Simulation summary

Formula & Space group & Case & Method & Remark & Result \\
\hline
amorphous oxide with a metal composition of In:Ga:Zn = 2:1:1 & - & O atom (neighbours In at 2.07 Å (which has 7 O), In at 2.11 Å (5 O), In at 2.11 Å (5 O); 2.39 Å from the defect) at an O vacancy holding one H (charge -1; as H on metal; the missing O was bonded to 1 In, 2 Ga and 1 Zn; nearest metals Ga at 1.6 Å, Ga at 1.6 Å, Zn at 2.1 Å, In at 2.1 Å and In at 3.7 Å) & HSE06 on r2SCAN geometries & such values missed their lab check; a learned potential made the glass; it may ionize in a larger cell; metals trap two of the electrons, and in HSE06 such forms are almost never as stable as charge +1 & ¹⁷O quadrupole coupling constant (C_Q) 5.71 MHz; asymmetry parameter η of the electric field gradient tensor 0.29 \\
zircon-type ZrSiO4 & - & oxygen divacancy, charge +1, spin 1/2, about C2v symmetry, nucleus: Zr with 7 O at 2.05 to 2.25 Å, 3.7 Å from the atom with the most spin, mean of 2 alike & PBEsol on HSE06 geometries & hardly checked against measurements for such a metal; the orbital term is left out, and may be large; the isotropic part lacks core polarization & ⁹¹Zr dipolar hyperfine term T (A∥ = a_iso + 2T) -5.59 MHz \\
the aqueous cleavage of the Sn-N bond of Sn(OH)3-NHSn(OH)3 (a cluster model of the oxidised surface of a nitride of Sn) by HF with H3O⁺ & - & 3 further explicit waters, etchant at 1 mol/L, its parts already together, a path on which the metal first binds the new group & PBE0-D3(BJ)/SMD//B3LYP-D4 & this method missed its lab check; the change with temperature is unreliable; the metal has fewer neighbors than in many solids, so may react far more easily than its film; the metal may hold too few waters; ωB97M-V's barriers on metals are below measured ones; forms with a further bridge, which can be much lower, were left out & base-10 logarithm of the per-bond Eyring rate in s⁻¹ at 80 °C and a pre-associated etchant concentration of 1 mol L⁻¹ 1.2 \\
intermediate in the aqueous cleavage of the Si-O bond of Si-OH at a corner of the cube Si8O12, whose other corners bear H (a cluster model of SiO2) by F⁻ & - & 3 further explicit waters, etchant at 1 mol/L, associative path; at this point: adduct & ωB97M-V/SMD//B3LYP-D4 & - & Wiberg index of the scissile Si–O bond to the leaving group 0.69; IAO atomic charge at the Si centre 1.91 e; IAO charge on the leaving O -0.88 e; WBI(Si–F, new bond) 0.46 \\
HCOO adsorbed on Rh(111) precovered with 1.3 (Cp) per nm² & - & 1.57 nm² cell & rev-vdW-DF2 & this method missed its lab check on clean surfaces; the clean surface's cell may differ in width & change in E_ads with respect to the pristine surface (positive = less strongly bound) -0.12 eV \\
gaseous dmae & - & name: 2-dimethylaminoethoxyl radical & binary-encounter-Bethe (BEB) theory on G0W0 levels//ωB97X-D3(BJ) & not checked against measurements & position of the maximum in the electron ionisation cross-section 78 eV \\
4H-silicon carbide & P6_3mc & complex of H at an interstitial site and O at an interstitial site, total spin moment of 1 μB in the 0 charge state and 0 μB in the -1 charge state, with a metastable structure in the 0 charge state & r2SCAN & one charge is never the lowest (negative U); such barriers missed their lab check, and real ones can be far lower & classical barrier to electron trapping by the defect in charge state 0, from configuration-coordinate curves 0.91 eV \\
amorphous In-Ga-Zn oxide (In:Ga:Zn = 1:3:6) & - & Ga atom (with a share of the trapped electrons; neighbours O at 1.87, 1.87 and 1.94 Å; nearest metal Zn at 2.53 Å; 1.7 Å from the defect) at an O vacancy holding one H (charge -1; as H on metal; the missing O was bonded to 1 Ga and 3 Zn; nearest metals Zn at 1.5 Å, Ga at 1.7 Å, Zn at 2.0 Å, Zn at 2.3 Å and Ga at 3.5 Å) & r2SCAN & not checked against measurements; a learned potential made the glass; metals trap two of the electrons, and in HSE06 such forms are almost never as stable as charge +1; without the cell's charged background, about 0.2 eV higher per unit of positive charge; with the core hole its sign may differ & initial-state Ga 1s core-level binding energy shift relative to the Ga average in the defect-free film -0.09 eV; initial-state gallium 1s core-electron binding energy minus that of the same atom without the defect 0.02 eV \\
Si(100)-(2×1), with one Cl on each dimer atom & - & O atom (bonded to 2 Si of the surface) of reacted SOCl2 (split into Cl2S (with no bond to the surface) and O (on Si)), coverage 0.85 per nm² & r2SCAN+rVV10 & other products may be lower & adsorbate–surface O–Si bond length 1.64 Å; vertical position with respect to the top non-H surface atom prior to adsorption -1.4 Å \\
reaction Ru(acac)3* → Ru(acac)2* + acac* on Al-terminated RuAl(100) precovered with 14.9 Al per nm² & - & 1.61 nm² cell, acac: acetylacetonate & rev-vdW-DF2 & this method missed its lab check on clean surfaces' barriers; the layer is metastable; the clean surface's value is doubtful; it binds differently on the clean surface & change in transition-state energy from the clean surface, with both energies relative to the gas -0.59 eV \\
amorphous HfO2/amorphous Al2O3 heterostructure & - & O atom (bonded to 4 Hf at 2.06 to 2.51 Å; 2.6 Å from the defect's centre; 4.3 Å into the amorphous HfO2 from the interface) at an O vacancy (charge -2; spin moment 2 μB; 5.1 Å into the amorphous HfO2 from the interface) in a stack & HSE06 ΔSCF & atoms' shifts narrowly missed their lab check; one small model of the interface; the mean of any spin-split line; includes a wider rearrangement of the stack & O 1s XPS peak shift toward higher binding energy from the average position inside the amorphous HfO2 before the defect is introduced -0.42 eV \\
Al(CH3)3* → Al(CH3)2* + CH3* on PF3-precovered (2.9 nm⁻²) Al/Ir-terminated IrAl(110) & - & periodic surface cell of 1.02 square nanometres & harmonic transition-state theory on RPBE//rev-vdW-DF2 & a bond is so stretched that an adsorbate may be little more than its pieces; no saddle, as the path falls straight to the products & log10 of the reverse rate constant in s⁻¹ at 300 °C, per site at unit coverages 3.2 \\
germanium-doped α-Ga2O3 (R-3c), 3.12% Ga-site substitution, 1.3×10²¹ cm⁻³ & - & periodic dopants in the neutral charge state, lattice vectors of the r2SCAN-relaxed undoped host, spin-orbit effects omitted & LAK on r2SCAN geometries & not checked against measurements & EV(doped) − EV(undoped) with the host cores aligned -0.040 eV; unfolded weight at the valence band edge Ev 98 %; percentage contribution of germanium to the valence band maximum (VBM) 0.0 %; shift of the conduction band minimum on doping, referenced to the host atomic cores -0.139 eV; unfolded weight at the conduction band edge Ec 98 %; CBM weight on Ge 3.7 % \\
gaseous Te(NEt2) & - & name: (diethylamido)tellurium & ωB97M-V//ωB97X-D3(BJ) & not checked against measurements & adiabatic electron affinity Eea 1.66 eV \\
H interstitial close to the Si(001)/Si2N2O interface & - & 1.3 Å into the Si from interface 2, bonded to 2 Si at charge +1, bonded to 1 Si at charge -1 & HISS & one site in one model; the same calculation in HSE06 missed its lab check & effective correlation energy U_eff at charge state 0 0.36 eV \\
gaseous Al(NH2)2 & - & name: diamidoaluminium & binary-encounter-Bethe (BEB) theory on G0W0 levels//ωB97X-D3(BJ) & not checked against measurements & Maxwellian EII rate coefficient at kT_e = 2 eV 5.8e-16 m³/s; Maxwellian EII rate coefficient at kT_e = 3 eV 3.5e-15 m³/s; Maxwellian EII rate coefficient at kT_e = 5 eV 1.8e-14 m³/s; Maxwellian EII rate coefficient at kT_e = 10 eV 7.5e-14 m³/s \\
Al7BN8 & Cm & Sc atom occupying an Al lattice site, ordered compound, not a random alloy, Wyckoff site 4b, 4 × N at d_avg = 1.90 Å & DD-RSH-CAM & a further charge may be stable & most positive stable charge 2 e \\
a single W adatom on Cu(100) with Pt in a quarter of its top layer & - & - & r2SCAN+rVV10 & this method missed its lab check on metal adatoms; a lower site may have been missed; functionals disagree on its spin; the added element's arrangement is assumed; one such structure, met by chance & E_ads relative to the isolated atom, incorporated or surface-restructured configuration -5.531 eV \\
zinc-blende InAs & F-43m & Mn on In's site, charge -1, 5 unpaired electrons & r2SCAN & the host's gap nearly or wholly closes in this functional & Mn self-force constant (same in all directions) 6.5 eV/Å² \\
Al2O3-covered, cation-terminated In0.5Ga0.5As(001) & - & added Cl atom (bonded to 1 Ga at 2.26 Å; 0.5 Å into the amorphous Al2O3 from the interface) at a Ga dangling bond (backed by two As and one O) with added Cl (charge 0; 0.1 Å into the In0.5Ga0.5As from the interface) in a stack & r2SCAN ΔSCF on HSE06 geometries & atoms' shifts narrowly missed their lab check; one small model of the interface; the alloy is an ordered stand-in & Cl 2p3/2 BE referenced to the In0.5Ga0.5As VBM (calibrated to a single experimental peak) 198.12 eV \\
atomic N adsorbed on bare anatase TiO2(001) & - & areal density of adsorbates: 0.78 nm⁻² & r2SCAN+rVV10 & not checked against measurements; the real surface's reconstruction is left out; the surface is metastable, as it has a lower form; a bond of the surface opens & energy of adsorption, negative when adsorption is favorable -2.86 eV; adsorption energy referenced to half a gas-phase N2 molecule 1.93 eV \\
cobalt monosilicide (CoSi) & P2_13 & oxygen atoms inserted at random interstitial positions, concentration of 3.1 per 100 lattice sites, magnetic moments initialized parallel & LDA on PBEsol geometries & - & N(EF) 0.27 states/(eV atom) \\
a bilayer of GaSe-type GaInS2 (S-Ga-In-S from the bottom) on ZrS2 sliding from AbC AccA to AbC BaaB stacking & - & sites lettered from the bottom, anions in capitals, strained to a common lattice & r2SCAN+rVV10 & not checked against measurements; the shear stress is rough & maximum interlayer shear stress for sliding out of AbC AccA stacking 344 MPa \\
hydroxylated beta-Ga2O3 (010) surface with 5.8 terminal and 5.8 bridging OH groups per square nanometre & - & reaction OH* + NH3 → NH2* + H2O (surface group's replacement), 1.37 nm² simulation cell & HSE06-D3(BJ)//r2SCAN+rVV10 & not checked against measurements & adsorption energy before reaction (negative if bound) -1.09 eV; ΔE_rxn from the separated reactants to the separated products 0.27 eV; reaction energy from separated reactants to adsorbed products, before desorption -0.31 eV; energy cost of desorbing the gaseous product from the surface 0.59 eV \\
cubic boron arsenide & - & complex of an As-on-B antisite defect and a vacant B site, charge-state-specific ground-state geometry & DD-r2SCAN & not checked against measurements & P_min (q = 0), lowest principal value of the elastic dipole tensor Pij (P > 0 for expansion) 5.9 eV; middle principal value of the elastic dipole tensor Pij at q = 0 (positive = expands the crystal) 11.1 eV; maximum eigenvalue of the elastic dipole tensor Pij for q = 0 (positive = expansive) 18.5 eV \\
amorphous In2O3 (a-In2O3) & - & In atom (with a share of the trapped electrons; neighbours O at 2.22, 2.23, 2.23 and 2.33 Å; nearest metal In at 3.33 Å; 3.0 Å from the defect) at interstitial H (charge -1; as a hydroxyl; nearest metals In at 2.5 Å, In at 2.6 Å, In at 2.8 Å, In at 2.9 Å and In at 3.0 Å) & LAK on r2SCAN geometries & such values missed their lab check, which had only other elements; a learned potential made the glass; it may ionize in a larger cell; metals trap two of the electrons, and in HSE06 such forms are almost never as stable as charge +1; includes a lasting rearrangement of the glass & ¹¹⁵In quadrupole coupling C_Q (eQV_zz/h) 151 MHz; asymmetry parameter η of the electric field gradient tensor 0.38 \\
Pt_i in amorphous Ta2N & - & largest interstitial voids as initial sites, relaxed, arithmetic mean over sites & r2SCAN & not checked against measurements; a learned potential made the glass; an estimate, as the glass settled further at some sites & E_sol (ref. bulk Pt) -0.84 eV \\
clean AlN(10-10) slab & - & band of the antisymmetric N-C stretch of CH3 bonded to N (mixed with the rock of CH3 bonded to N; the 3rd highest in wavenumber of 3 such; 2 modes per cell) at the reacting site after the step Hf(NMe2)4 → Hf(NMe2)3* + NMe2*, slab model with a cell area of 0.9 nm² & r2SCAN+rVV10 & the product may have lower forms & mean harmonic wavenumber weighted by IR intensity 1052 1/cm; harmonic freq. (deuterated, H → D) 820 1/cm \\
carbon (C) & Fd-3m & complex of substitutional Al and substitutional O, charge 0, spin 1/2, about Cs symmetry, nucleus: C with 4 C at 1.50 to 1.55 Å, 1.5 Å from the atom with the most spin & HSE06 & - & ¹³C isotropic hyperfine parameter a_iso -24.6 MHz; axial component b of the carbon-13 hyperfine tensor (A∥ = a + 2b) -0.79 MHz; site spin magnetisation (Voronoi-cell integration) -0.007 electrons; PAW-sphere s spin population of the atom -0.004 electrons; net p-electron spin within the atom's projector augmented-wave sphere -0.017 electrons \\
trimolybdenum silicide (Mo3Si) & Pm-3n & Rh atom occupying a Mo lattice site & r2SCAN & not checked against measurements & defect formation energy of dissolved Rh, chemical potentials fixed by bulk Rh and bulk Mo 0.70 eV \\
non-crystalline AlOF & - & ligand transfer F* + Hhfac → hfac* + HF, which hands hfac to a top Al atom (originally bonded to 4 F and 2 O), in-plane supercell area: 1.39 nm2 & ωB97M-V//r2SCAN+rVV10 & not checked against measurements; one site of one small amorphous model; the starting site has a lower form & adsorption energy before reaction (negative if bound) -1.48 eV; ΔE_rxn (separated reactants → separated products) -0.13 eV \\
reaction AlH3* + CuI* → AlH3I* + Cu* on Al/Cu-terminated η2-CuAl(001) (axes b < c < a) & - & - & harmonic transition-state theory on optB88-vdW//rev-vdW-DF2 & the same calculation in rev-vdW-DF2 missed its lab check on barriers & 200 °C forward rate constant per site at unit coverages, log10(k/s⁻¹) 4.0; 300 °C forward rate constant per site at unit coverages, log10(k/s⁻¹) 5.4; 400 °C forward rate constant per site at unit coverages, log10(k/s⁻¹) 6.3; log10 of the reverse rate constant in s⁻¹ at 300 °C, per site at unit coverages 8.5 \\